Simulation summary

AlN(10-10), with one NH2 on each top Al and one H on each top N, C atom (in C9H24HfN3; bonded to 3 H and N; one of 3 alike) of the adsorbed product of the step N-H* + Hf(NEtMe)4 → N-Hf(NEtMe)3* + HNEtMe, coverage 1.08 per nm² by HSE06 ΔSCF on r2SCAN+rVV10 geometries (remark: its lab check passed, but had no case like this; the product may have lower forms) -> E$_B$(C 1s) (adsorbate-free surface E$_{vac}$ = 0, calibrated to one experimental line) 289.23 eV
N_O defect at the (11$\bar{2}$0) 180° domain wall in R3c LiNbO$_3$, Y-wall, charge state -1, defect site (0.875, 0.25, 0.625) in rhombohedral coordinates of the non-polar reference structure, 82 Å² wall area per defect by r2SCAN+rVV10 -> shortest N bond length at the most stable site at the domain wall 1.84 Å, N Bader charge at the energetically favored wall site -1.45 e, smallest N bond length, lower-energy domain 1.84 Å, Bader charge of N in its preferred domain -1.47 e